rev-vdW-DF2 with HSE06 band edges gives Nb on B's site in Al7BN8 [Cm] (an ordered alloy, with the pure elements as reservoirs) (remark: not converged with the cell's size; not checked against measurements) a formation energy with Fermi level in mid gap of 0.49 eV and a most stable charge with Fermi level in mid gap of 2 e.

r²SCAN with HSE06 band edges predicts that interstitial Ar in MgZn3Se4 [P-43m] (an ordered alloy, with the pure elements as reservoirs) (remark: a lower state may be missing; not checked against measurements) has a formation energy with Fermi level in mid gap of 3.45 eV and a most stable charge with Fermi level in mid gap of 0.00 e.

HSE06 predicts that Mo on Al's site in GaAlSb2 [P-4m2] (an ordered alloy, with the pure elements as reservoirs) (remark: a hybrid suits this metal reservoir poorly; not checked against measurements) has a formation energy with Fermi level in mid gap of 3.15 eV, a most stable charge with Fermi level in mid gap of 0.00 e, a formation energy with Fermi level at valence band top (charge +1) of 2.65 eV, a formation energy with Fermi level at valence band top (charge 0) of 3.15 eV and a formation energy with Fermi level at valence band top (charge -1) of 4.05 eV.

rev-vdW-DF2 with HSE06 band edges predicts that a Ta dopant on a C site in Si2CN4 [Aea2, No. 41] (using elemental reference phases for the atomic chemical potentials) (remark: not converged with the cell's size; not checked against measurements) has a formation energy with Fermi level in mid gap of 1.26 eV and a most stable charge with Fermi level in mid gap of 1 e.

r²SCAN with HSE06 band edges predicts that a Sb dopant on a Zn site in Zn4SeS3 [P-43m, No. 215] (ordered compound, μ_i set to the pure elements) (remark: not checked against measurements) has a formation energy with Fermi level in mid gap of 3.09 eV and a most stable charge with Fermi level in mid gap of 1 e.

rev-vdW-DF2 with HSE06 band edges gives a Sn dopant on a Zn site in magnesium zinc selenide (MgZn7Se8) [F-43m, No. 216] (at the 4b lattice site of an ordered alloy, with 4 selenium neighbours averaging 2.47 Å from the site, atoms exchanged with the pure elemental phases) (remark: not checked against measurements) a formation energy with Fermi level in mid gap of 1.72 eV and a most stable charge with Fermi level in mid gap of 1 e.

rev-vdW-DF2 with HSE06 band edges predicts that a Re dopant on a Zn site in zinc-blende ZnSe [F-43m, No. 216] (using elemental reference phases for the atomic chemical potentials) (remark: not checked against measurements) has a formation energy with Fermi level in mid gap of 4.38 eV and a most stable charge with Fermi level in mid gap of 1 e.

HSE06 gives a Bi dopant on a Sr site in cubic SrTiO3 [Pm-3m, No. 221] (using elemental reference phases for the atomic chemical potentials) (remark: not checked against measurements) a formation energy with Fermi level in mid gap of 4.21 eV, a most stable charge with Fermi level in mid gap of 1 e and a formation energy with Fermi level at valence band top (charge +1) of 2.54 eV.

rev-vdW-DF2 with HSE06 band edges predicts that interstitial Ru in 1T-HfS2 [P-3m1] (with the pure elements as reservoirs) (remark: a lower state may be missing; not checked against measurements) has a formation energy with Fermi level in mid gap of 0.30 eV and a most stable charge with Fermi level in mid gap of 2 e.

r²SCAN with HSE06 band edges gives a Cd dopant on a Ga site in zinc-blende GaP (using elemental reference phases for the atomic chemical potentials) (remark: not checked against measurements) a formation energy with Fermi level in mid gap of 1.04 eV and a most stable charge with Fermi level in mid gap of -1 e.

r²SCAN+rVV10 with HSE06 band edges predicts that P on Mg's site in Mg3CdTe4 [P-43m] (an ordered alloy, with the pure elements as reservoirs) (remark: not checked against measurements) has a formation energy with Fermi level in mid gap of 4.12 eV and a most stable charge with Fermi level in mid gap of 1 e.

HSE06 predicts that Ta on Al's site in InAlP2 [P-4m2] (with the pure elements as reservoirs) (remark: a hybrid suits this metal reservoir poorly; not checked against measurements) has a formation energy with Fermi level in mid gap of 2.32 eV, a most stable charge with Fermi level in mid gap of 0.00 e, a formation energy with Fermi level at valence band top (charge +2) of 0.72 eV, a formation energy with Fermi level at valence band top (charge +1) of 1.22 eV, a formation energy with Fermi level at valence band top (charge 0) of 2.32 eV and a formation energy with Fermi level at valence band top (charge -1) of 4.51 eV.

HSE06 gives a K dopant on a Mg site in normal spinel MgAl2O4 (using elemental reference phases for the atomic chemical potentials) (remark: not checked against measurements) a formation energy with Fermi level in mid gap of 5.82 eV, a most stable charge with Fermi level in mid gap of -1 e, a formation energy with Fermi level at valence band top (charge +3) of 6.54 eV, a formation energy with Fermi level at valence band top (charge +2) of 6.57 eV, a formation energy with Fermi level at valence band top (charge +1) of 6.99 eV and a formation energy with Fermi level at valence band top (charge 0) of 7.96 eV.

rev-vdW-DF2 with HSE06 band edges gives Pd on Hf's site in HfZrO4 [Cmmm] (with the pure elements as reservoirs) (remark: not checked against measurements) a formation energy with Fermi level in mid gap of 9.90 eV and a most stable charge with Fermi level in mid gap of -1 e.

HSE06 gives an Er dopant on a Ge site in cristobalite-like GeSe2 [I-42d, No. 122] (using elemental reference phases for the atomic chemical potentials) (remark: the guest's 4f shell is frozen; not checked against measurements) a formation energy with Fermi level in mid gap of -2.62 eV, a most stable charge with Fermi level in mid gap of -1 e, a formation energy with Fermi level at valence band top (charge +1) of -2.67 eV and a formation energy with Fermi level at valence band top (charge -1) of -1.40 eV.

HSE06 gives interstitial Pd in zinc-blende ZnS [F-43m] (with the pure elements as reservoirs) (remark: a lower state may be missing; a hybrid suits this metal reservoir poorly; not checked against measurements) a formation energy with Fermi level in mid gap of 1.63 eV, a most stable charge with Fermi level in mid gap of 0.00 e, a formation energy with Fermi level at valence band top (charge +2) of 0.59 eV, a formation energy with Fermi level at valence band top (charge +1) of 0.70 eV and a formation energy with Fermi level at valence band top (charge 0) of 1.63 eV.